First-principles data

| Formula | Space group | Functional | Volume [Å³ per atom] |
|---|---|---|---|
| FeNi9Al2 | P4/mmm, tetragonal | DFT-r2SCAN | 11 |
| Gd3Os4Ge13 | Pm-3n, cubic | DFT-r2SCAN | 19 |
| Sr2Au2In | C2/c | DFT-r2SCAN | 28 |
| Ca2Cu2Ag | P4/mbm | DFT-r2SCAN | 21 |
| C14H12Cl2N2O2Os | C2/c, monoclinic | r²SCAN+rVV10 | 11 |
| MgV2O2F6 | C2, monoclinic | r²SCAN+U | 13 |
| Cs2Rb5Au3O2 | I4/mmm, tetragonal | DFT-r2SCAN | 37 |
| Y6P5 | C2/m, monoclinic | DFT-r2SCAN | 25 |